formula; system; functional; remark; result
the reaction Rh(CH2CHCH2)2* → Rh(CH2CHCH2)* + CH2CHCH2* on Si-terminated MnP-type RhSi(011) (axes b < a < c); -; optB88-vdW//rev-vdW-DF2; this method puts whole depositions too far uphill; reaction energy relative to isolated adsorbed species, without coadsorbate interactions -0.49 eV
the reaction Ru(cyclo[C(CH(CH2)(CH3))CHCHC(CH3)CHCH])(chd)* → Ru(chd)* + cyclo[C(CH(CH2)(CH3))CHCHC(CH3)CHCH]* on Ru(10-15); chd: 1,3-cyclohexadiene; r2SCAN+rVV10//rev-vdW-DF2; this method puts whole depositions too far uphill; reaction energy relative to isolated adsorbed species, without coadsorbate interactions -1.14 eV
β-Si3N4(0001) passivated by 6.0 NH2 and 6.0 NH per nm²; "etch step (*N)2SiF2 + CH2F2(g) → (*N)SiF3 + *N(CH2F) (CH2F2 breaking the Si-N back bond; once the site has reacted with 1 HF; the site also has a dative bond to *NH2), 1.50 nm² cell"; HSE06-D3(BJ)//r2SCAN+rVV10; "not checked against measurements; other bonds change too"; reaction energy from the separated reactants to the product, at the best site found -0.25 eV
reaction Me-amd* → CH3NC(CH2)NCH3* + H* on Si-terminated CoSi2(111); Me-amd: N,N'-dimethylacetamidinate; rev-vdW-DF2; not checked against measurements; reaction energy relative to isolated adsorbed species, without coadsorbate interactions 0.24 eV
a-SiO2 (4.1 OH/nm²); "reaction C3H9OSi* + H* → C3H10OSi at a full inhibitor layer of hexamethyldisilazane (bound by SiMe3(NHSiMe3) + H* → SiC3H9* + SiC3H11N; 2.8 per nm²), 1.45 nm² cell"; optB88-vdW//r2SCAN+rVV10; "r2SCAN+rVV10 missed its lab check on layers' densities and losses; one patch of a glass that a learned potential made; the slab has a lower form"; "ΔE_r (products adsorbed on the surface) 1.36 eV; reaction energy to the separated products 2.21 eV; desorption energy of the gaseous by-product 0.84 eV"
a-HfO2 (6.7 OH/nm²); "reaction [C2H5S]* + HfCl4 → Cl* + [C2H5S]HfCl3 at a full inhibitor layer of ethanethiol (bound by EtSH + OH* → C2H5S* + H2O; 3.3 per nm²), less one molecule per cell,, 1.19 nm² cell"; optB88-vdW//r2SCAN+rVV10; "not checked against measurements; one patch of a glass that a learned potential made"; reaction energy from the separated reactants to the separated products 0.17 eV
bare Mo(110); "reaction MoCl5 → MoCl4* + Cl* at a full inhibitor layer of isopropanol (bound by iPrOH → C3H7O* + ½ H2; 3.9 per nm²), less one molecule per cell,, 1.54 nm² cell"; optB88-vdW//r2SCAN+rVV10; "not checked against measurements; other bonds change too; the inhibitors move aside, over an unknown barrier"; reaction energy from the separated reactants to the adsorbed products -6.13 eV
CH3C(CH)CH3* dissociation to CH3C(C)CH3* + H* at the (111) surface of rhodium; -; r2SCAN+rVV10//rev-vdW-DF2; "not checked against measurements; the slab's lower magnetic state isn't used"; reaction energy relative to isolated adsorbed species, without coadsorbate interactions -0.55 eV
the reaction CH3NC(CH3)NCH* + O* → CH3NC(CH3)NC* + OH* on Ir(111); -; rev-vdW-DF2; not checked against measurements; reaction energy relative to isolated adsorbed species, without coadsorbate interactions 0.16 eV
elementary step CNH2* → NH2* + C* on Al3Sc(111) with mixed Al/Sc termination; -; r2SCAN+rVV10//rev-vdW-DF2; "not checked against measurements; an adsorbed atom has sunk below the surface"; reaction energy relative to isolated adsorbed species, without coadsorbate interactions -1.38 eV
Si(001)-(2×1):Cl surface, apart from the reacting sites; "reaction SiHCl(g) → SiHCl* (addition to dangling bonds; the Si atom bridges the two sites) at the two atoms of one dimer (bare Ge and bare Ge), 2.36 nm² cell"; HSE06-D3(BJ)//r2SCAN+rVV10; not checked against measurements; reaction energy relative to the separated reactants -3.00 eV
hydrogen loss from adsorbed CH3CH (CH3CH* → CH2CH* + H*) on the Mo/Si-terminated (110) slab of tetragonal MoSi2; -; RPBE//rev-vdW-DF2; not checked against measurements; reaction energy relative to isolated adsorbed species, without coadsorbate interactions 0.28 eV
elementary step C2H5* + * → CH3CH* + H* on TaSi2(10-12) with Si termination; -; optB88-vdW//rev-vdW-DF2; not checked against measurements; reaction energy relative to isolated adsorbed species, without coadsorbate interactions 0.21 eV
surface reaction Al(C2H5)F_ads → Al(C2H5)_ads + F_ads on CoAl(110), Al/Co termination; -; rev-vdW-DF2; this method puts whole depositions too far uphill; reaction energy relative to isolated adsorbed species, without coadsorbate interactions 0.56 eV
clean TiN(100) surface; reaction MoOF4 → MoF4* + O*, 1.16 nm² cell; RPBE//r2SCAN+rVV10; not checked against measurements; reaction energy from the separated reactants to the adsorbed products -1.94 eV
the reaction SiCl(CH3)2* → Si(CH3)2* + Cl* on Co(0001); -; optB88-vdW//rev-vdW-DF2; not checked against measurements; reaction energy relative to isolated adsorbed species, without coadsorbate interactions -0.33 eV